{"compound": "SnMg4SiO8", "space_group": "C2/m", "system": "neutral silicon self-interstitial, 28-site supercell, all Δμ = 0 relative to the elemental phases", "method": "SCAN+rVV10", "remark": "doubtful: it includes the strain energy of another functional's geometry", "energy of formation [eV]": 4.31}
{"compound": "Zn5CdS6", "space_group": "Cm", "system": "neutral vacancy on the sulfur sublattice (site 2 of 6), 24-site supercell, all Δμ = 0 relative to the elemental phases", "method": "DFT-PBEsol", "energy of formation [eV]": 3.21}